Compound	Space group	System	Functional	Remark	Result
HfVSe4	P2/m	-	PBE+D3(BJ)	doubtful: the average over energy may be far from the value at the Fermi level itself, and can even change the other way	average DOS within approximately ±0.2 eV of the Fermi level 0.454 states/eV per atom; spin polarization around the Fermi energy 70.90 %
Ag3Cu3GaSb	R3m, no. 160	-	LAK	-	average DOS within approximately ±0.2 eV of the Fermi level 0.248 states/eV per atom
Se	Pbam, no. 55	-	PBE+D3(BJ)	-	average DOS within approximately ±0.2 eV of the Fermi level 0.469 states/eV per atom; energy per atom referenced to the C2/m structure 3.47 meV atom⁻¹
ScTiCu2	Pm	on the lattice of ScZrCu2	DFT-PBEsol	-	average DOS within approximately ±0.2 eV of the Fermi level 0.924 states/eV per atom; average Fermi velocity 1.822 10⁵ m/s
PtCu5	P2/m, no. 10	-	DFT-PBE	-	average DOS within approximately ±0.2 eV of the Fermi level 0.317 states/eV per atom
MoAg	Cmmm, no. 65	+2.4% biaxial strain parallel to (010)	DFT-PBE	-	average DOS within approximately ±0.2 eV of the Fermi level 0.668 states/eV per atom; average Fermi velocity 5.595 10⁵ m/s
TiTaGeSi3	C2, no. 5	at 1.5 GPa	DFT-PBEsol	-	average DOS within approximately ±0.2 eV of the Fermi level 0.256 states/eV per atom
rock-salt ZrN	Fm-3m	-	TPSS	-	average DOS within approximately ±0.2 eV of the Fermi level 0.334 states/eV per atom; average Fermi velocity 10.17 10⁵ m/s
Cu2CdSnO4	P-3m1, no. 164	+2.4% biaxial strain parallel to (0001)	DFT-PBEsol	doubtful	average DOS within approximately ±0.2 eV of the Fermi level 0.440 states/eV per atom
ordered In2S1.5Te1.5	C2/m, no. 12	-	DFT (LDA)	-	average DOS within approximately ±0.2 eV of the Fermi level 0.178 states/eV per atom
CSi5	P3m1	-	AM05+SOC	-	average DOS within approximately ±0.2 eV of the Fermi level 0.108 states/eV per atom
Au3InSb	P2/m, no. 10	+3% uniaxial deformation along [001]	vdW-DF-cx	-	average DOS within approximately ±0.2 eV of the Fermi level 0.348 states/eV per atom
YSc2N3	P-3m1, no. 164	+2% equibiaxial strain in (10-10), other strain components zero	DFT (LDA)	-	average DOS within approximately ±0.2 eV of the Fermi level 0.028 states/eV per atom
Zr2HF	P-4m2, no. 115	at 6 GPa	DFT (r2SCAN)	-	average DOS within approximately ±0.2 eV of the Fermi level 0.407 states/eV per atom; average Fermi velocity 3.563 10⁵ m/s
LiMgPt4	P-6	+3.6% biaxial strain in the (0001) plane	DFT-PBE	-	average DOS within approximately ±0.2 eV of the Fermi level 0.545 states/eV per atom; strain energy Es 34.75 meV atom⁻¹; mean in-plane stress (negative in compression) 9.045 GPa
1T-RhTe2	P-3m1, no. 164	-2.4% biaxial strain parallel to (0001)	DFT-PBEsol	-	average DOS within approximately ±0.2 eV of the Fermi level 0.500 states/eV per atom; average Fermi velocity 6.683 10⁵ m/s; strain energy Es 12.15 meV atom⁻¹; mean in-plane stress (negative in compression) -3.584 GPa
CoB	P63/mmc, no. 194	-	DFT (LDA)	-	average DOS within approximately ±0.2 eV of the Fermi level 0.193 states/eV per atom; average Fermi velocity 5.383 10⁵ m/s
TaReS2Se2	P3m1	-	PBE+D3(BJ)	-	average DOS within approximately ±0.2 eV of the Fermi level 0.726 states/eV per atom; spin polarization around the Fermi energy 9.00 %; largest single-site spin moment (m_max) 0.205 μB
FeCoPtNi	Pmmm	+1.6% uniaxial strain along [001], other dimensions held	DFT-PBE	-	average DOS within approximately ±0.2 eV of the Fermi level 0.673 states/eV per atom; spin polarization around the Fermi energy -42.15 %; largest single-site spin moment (m_max) 2.907 μB
NiGeSe2	P4mm	-	optB86b-vdW	doubtful	average DOS within approximately ±0.2 eV of the Fermi level 0.351 states/eV per atom
rock-salt HfN	Fm-3m	-	DFT-PBEsol	-	average DOS within approximately ±0.2 eV of the Fermi level 0.302 states/eV per atom; average Fermi velocity 10.96 10⁵ m/s
WAl	Cmmm, no. 65	-	DFT-PBEsol	-	average DOS within approximately ±0.2 eV of the Fermi level 0.450 states/eV per atom; average Fermi velocity 6.964 10⁵ m/s; G_Hill 84.06 GPa; polycrystalline Young's modulus (Hill) 222.4 GPa; Poisson's ratio νH in the Hill approximation 0.323; longitudinal wave velocity of the polycrystalline aggregate 5.263 km/s
MgSnGe2Sb4	Cm, no. 8	+1.5% uniaxial deformation along [010]	SCAN	-	average DOS within approximately ±0.2 eV of the Fermi level 0.369 states/eV per atom
4H-Ag	P63/mmc, no. 194	-0.75% uniaxial deformation along [1-100]	SCC-DFTB (tight binding)	-	average DOS within approximately ±0.2 eV of the Fermi level 0.346 states/eV per atom; average Fermi velocity 11.29 10⁵ m/s; strain energy Es 0.235 meV atom⁻¹; stress along the uniaxial loading direction (positive for tension) -0.460 GPa
KBiZr2Se6	P4/mmm, no. 123	-	DFT (r2SCAN)	doubtful	average DOS within approximately ±0.2 eV of the Fermi level 0.062 states/eV per atom
Co2HfSi2	I4/mmm, no. 139	+1.6% uniaxial deformation along [001]	DFT (r2SCAN)	-	average DOS within approximately ±0.2 eV of the Fermi level 0.402 states/eV per atom
B1 YBi	-	-	DFT-PBE	-	average DOS within approximately ±0.2 eV of the Fermi level 0.149 states/eV per atom
CoNi2TeO6	R3, no. 146	[11-20], [0001] shear strain component = +3%	DFT-PBE	doubtful	average DOS within approximately ±0.2 eV of the Fermi level 0.213 states/eV per atom; spin polarization around the Fermi energy -95.81 %; strain energy Es 2.860 meV atom⁻¹
MnPTe3	R-3	-	DFT-PBE	-	average DOS within approximately ±0.2 eV of the Fermi level 0.799 states/eV per atom; spin polarization around the Fermi energy -58.59 %; largest single-site spin moment (m_max) 2.098 μB
Mn2Pd3Ag3	I4mm, no. 107	-1.5% uniaxial deformation along [001]	DFT-PBE	-	average DOS within approximately ±0.2 eV of the Fermi level 0.337 states/eV per atom; spin polarization around the Fermi energy -7.88 %; largest single-site spin moment (m_max) 4.010 μB; strain energy Es 1.022 meV atom⁻¹; stress along the uniaxial loading direction (positive for tension) -1.195 GPa
ZrMoN2	R-3m, no. 166	at 5 GPa	DFT-PBEsol	-	average DOS within approximately ±0.2 eV of the Fermi level 0.515 states/eV per atom; average Fermi velocity 5.041 10⁵ m/s
C49 TiSi2	Cmcm	-1% uniaxial strain along [010]	DFT-PBEsol	-	average DOS within approximately ±0.2 eV of the Fermi level 0.274 states/eV per atom